Computed values

Within GLLB-SC, YScIn2N4 (Cm) (+3% shear strain between [001] and [010]) is found to have an effective mass of electrons of 0.19 m_e.
Within r2SCAN, Cs2Cu2TiSe4 (P42/mcm) is found to have an effective mass of electrons of 0.82 m_e.
Within PBE, monoclinic InGa3O6 (Cm) is found to have an effective mass of electrons of 0.18 m_e.
Within PBEsol, trigonal Pb3HfZrTiO9 (P3m1) ((0001) plane strained biaxially by -1%) is found to have an effective mass of electrons of 1.23 m_e.